r2SCAN predicts that Nb-doped SnO<sub>2</sub> (P42/mnm, 3.12% of Sn sites substituted, 8.6×10²⁰ cm⁻³) (neutral dopants in a periodic supercell, undoped r2SCAN lattice parameters) (remark: not checked against measurements) has an average relative change in lattice parameter for an unconstrained cell of 0.070 %, a Δc/c upon cell relaxation of 0.129 %, a relative linear expansion perpendicular to c expected on cell optimization of 0.041 %, a doping-induced linear strain coefficient β (ε = βN) of 0.82 Å³ and a theoretical shift in band-gap energy when only the dopants' lattice strain is included of -0.027 eV.
r2SCAN predicts that Si3Ge (P-4m2) with B on 1.56% of the Ge sites (1.9×10²⁰ cm⁻³) (ordered alloy, periodic array of neutral dopants, at the undoped r2SCAN lattice) (remark: not checked against measurements) has an average relative change in lattice parameter for an unconstrained cell of -0.134 %, a Δc/c upon cell relaxation of -0.128 %, a relative linear expansion perpendicular to c expected on cell optimization of -0.136 %, a doping-induced linear strain coefficient β (ε = βN) of -7.09 Å³ and a theoretical shift in band-gap energy when only the dopants' lattice strain is included of -0.009 eV.
r2SCAN+rVV10 gives 2H-MoS<sub>2</sub>:As (P63/mmc, [As] = 3.7×10²⁰ cm⁻³, 1% of S sites) (layered bulk, ordered array of neutral dopants, undoped r2SCAN+rVV10 cell) (remark: not checked against measurements) an average relative change in lattice parameter for an unconstrained cell of -0.055 %, a Δc/c upon cell relaxation of -0.405 %, a relative linear expansion perpendicular to c expected on cell optimization of 0.120 %, a doping-induced linear strain coefficient β (ε = βN) of -1.50 Å³ and a theoretical shift in band-gap energy when only the dopants' lattice strain is included of -0.024 eV.
r2SCAN gives Nb-doped InGaZnO<sub>4</sub> (R3m, 6.25% of Zn sites, 7.7×10²⁰ cm⁻³) (neutral impurities arranged periodically in a crystal with distinct Ga and Zn layers, at the pure host's r2SCAN lattice constants) (remark: not checked against measurements) an average relative change in lattice parameter for an unconstrained cell of 0.319 %, a Δc/c upon cell relaxation of 0.441 %, a relative linear expansion perpendicular to c expected on cell optimization of 0.258 %, a doping-induced linear strain coefficient β (ε = βN) of 4.16 Å³ and a theoretical shift in band-gap energy when only the dopants' lattice strain is included of -0.040 eV.